Simulation summary

Q: What does BSE on r2SCAN give for Ba5OS4 [I4]?
A: The linear dichroism of the S K edge is 0.03 Mb and the depth of the S K edge's first peak under the conduction band by the Bethe-Salpeter equation is -2.2 eV.